r2SCAN+rVV10 with HSE06 band edges predicts that a bilayer with CaI2 on top of WTeS (remark: this method failed a lab check: barrier for holes) has a valence-band edge of WTeS above that of CaI2 of 1.05 eV.

r2SCAN+rVV10 with HSE06 band edges gives a bilayer with BN on top of SnS (remark: this method failed a lab check: barrier for holes) a valence-band edge of SnS above that of BN of 1.72 eV.

r2SCAN+rVV10 with HSE06 band edges predicts that a bilayer with HfS2 on top of MoxW1−xS2 (x = 0.25) (remark: this method failed a lab check: barrier for holes) has a valence-band edge of Mo0.25W0.75S2 above that of HfS2 of 0.891 eV.

r2SCAN+rVV10 with HSE06 band edges predicts that a bilayer with WSTe on top of MoSTe (remark: this method failed a lab check: barrier for holes) has a valence-band edge of MoSTe above that of WSTe of -0.115 eV.

r2SCAN+rVV10 with HSE06 band edges predicts that a bilayer with WSi2N4 on top of phosphorene (remark: this method failed a lab check: barrier for holes) has a valence-band edge of phosphorene above that of WSi2N4 of 0.325 eV.

r2SCAN+rVV10 with HSE06 band edges gives a bilayer with WTeSe on top of MoS2 (remark: this method failed a lab check: barrier for holes) a valence-band edge of MoS2 above that of WTeSe of -0.825 eV.

r2SCAN+rVV10 with HSE06 band edges gives PtTeSe on Sb2Te3 (remark: this method failed a lab check: barrier for holes) a valence-band edge of Sb2Te3 above that of PtTeSe of 0.319 eV.

r2SCAN+rVV10 with HSE06 band edges gives a bilayer with WSi2N4 on top of BiITe (remark: this method failed a lab check: barrier for holes) a valence-band edge of BiITe above that of WSi2N4 of -0.0639 eV.

r2SCAN+rVV10 with HSE06 band edges gives a bilayer with ZrNBr on top of SiH (remark: this method failed a lab check: barrier for holes) a valence-band edge of SiH above that of ZrNBr of 1.44 eV.

r2SCAN+rVV10 with HSE06 band edges predicts that a bilayer with LaOCl on top of BiOBr (remark: this method failed a lab check: barrier for holes) has a valence-band edge of BiOBr above that of LaOCl of 0.125 eV.

r2SCAN+rVV10 with HSE06 band edges gives a bilayer with arsenene on top of PbI2 (remark: this method failed a lab check: barrier for holes) a valence-band edge of PbI2 above that of arsenene of -1.11 eV.

r2SCAN+rVV10 with HSE06 band edges predicts that a bilayer with PbI2 on top of In2Se3-oct (remark: this method failed a lab check: barrier for holes) has a valence-band edge of In2Se3-oct above that of PbI2 of -0.0657 eV.